Simulation summary

crystal  space group  case  theory  remark  result  experiment
Mg4Zn3O7  C2/m  (100) slab, 9.5 Å thick  r²SCAN+D3(BJ)-ATM  -  ionization potential 4.42 eV  -
zinc-blende GaP  F-43m  selenium incorporated on the phosphorus sublattice (SeP), site fraction 1/16  WC  -  calculated widest gap near the Fermi level 1.350 eV; calculated gap between filled and empty levels 0.000 eV  undoped GaP (cubic, F-43m): band gap = 2.26 eV (300 K)
TaWMo2  Fm-3m  -  PBEsol  -  density of states within about 0.2 eV of the Fermi level 0.454 states/eV per atom; mean Fermi velocity 7.348 10⁵ m/s  -
Ni2PAs  C2/m  -  WC  -  density of states within about 0.4 eV of the Fermi level 0.496 states/eV per atom  -
B2 IrAl  Pm-3m  (110) surface, 8.4 Å film  LDA  -  density of states within about 0.2 eV of the Fermi level 0.411 states/eV per atom  -
TaMoSe4  Cm  -  LDA  doubtful: it includes the strain energy of another functional's geometry  energy of formation -0.77 eV per atom  -
Fe2Mn  P-3m1  (0001) slab, 17.9 Å thick  PBEsol  not the ground state; doubtful  work function 5.06 eV  -
CuPt-ordered InGaP2  R3m  (11-20) surface, 8.0 Å film  PBEsol  -  electron affinity 4.06 eV  -
InGaNAs  P3m1  (11-20) slab, 7.5 Å thick  PBEsol  -  electron affinity 4.52 eV  -
SnGe  -  (100)-oriented slab, thickness ≈ 11 Å  PBE  doubtful  density of states within about 0.2 eV of the Fermi level 0.366 states/eV per atom  -
Cd4TeSe2S  P-42m  -  r²SCAN  -  hole mass (harmonic mean over directions) 0.235 m_e  -
MnP-type PtGe  Pnma  (100) slab, 5.7 Å thick  r²SCAN  -  calculated band gap 0.00 eV  bulk PtGe (B31, Pnma): band gap = 0 eV (a metal, no gap)